DFT results

a-InGaZnO₄ at a low density of 4.75 g/cm³, O vacancy holding one H (charge 0; as H on metal; the missing O was bonded to 1 In, 1 Ga and 1 Zn; nearest metals In at 1.7 Å, Zn at 2.2 Å, Zn at 3.2 Å, In at 3.4 Å and Ga at 3.4 Å) by LAK on r2SCAN geometries (remark: not checked against measurements; a learned potential made the glass; this form is never the stable one in HSE06) => standard deviation of the whole ESR pattern from In, Ga and H hyperfine splittings 579.0 mT, standard deviation of the whole ESR pattern from In, Ga and H hyperfine splittings (without the nucleus that adds most) 12.3 mT, participation ratio of the spin (as a share of a cell of about 170 atoms) 0.026